First-principles data

* Ti in Im-3m: DFT-PBEsol (remark: doubtful: the cell is unstable against strain in DFT) elastic constant C11 102.0 GPa, elastic constant C12 121.6 GPa, elastic constant C44 40.45 GPa
* trigonal Cu2AgSn2 in P3m1: SevenNet-l3i5 (machine-learned potential) elastic constant C11 88.41 GPa, elastic constant C12 88.15 GPa, elastic constant C13 61.13 GPa, elastic constant C33 119.4 GPa, elastic constant C44 12.98 GPa
* tetragonal Cu2PbGeSe4 in I-4: PET-MAD-S 1.6 (machine-learned potential) elastic constant C11 62.45 GPa, elastic constant C12 45.65 GPa, elastic constant C13 48.36 GPa, elastic constant C33 66.40 GPa, elastic constant C44 -26.20 GPa
* HfZrNb2O8 in I-4: SevenNet-0 (machine-learned potential) elastic constant C11 281.6 GPa, elastic constant C12 111.8 GPa, elastic constant C13 81.41 GPa, elastic constant C33 233.1 GPa, elastic constant C44 22.48 GPa
* NaSr2AsCl2 in P-6m2: DFT-PBEsol (remark: doubtful: the cell is unstable against strain in DFT) elastic constant C11 51.16 GPa, elastic constant C12 23.60 GPa, elastic constant C13 9.11 GPa, elastic constant C33 62.42 GPa, elastic constant C44 -7.23 GPa
* YZn3PAs2 in P-6m2: DFT (LDA) (remark: doubtful: the cell is unstable against strain in DFT) elastic constant C11 82.54 GPa, elastic constant C12 64.45 GPa, elastic constant C13 14.02 GPa, elastic constant C33 182.1 GPa, elastic constant C44 -15.87 GPa
* cubic MgInGe in F-43m: PET-OMAD-S (machine-learned potential) elastic constant C11 27.61 GPa, elastic constant C12 46.57 GPa, elastic constant C44 -30.64 GPa
* rhombohedral TiWCSi in R3m: PET-OMat-S (machine-learned potential) elastic constant C11 224.2 GPa, elastic constant C12 123.2 GPa, elastic constant C13 159.3 GPa, elastic constant C33 257.1 GPa, elastic constant C44 -16.74 GPa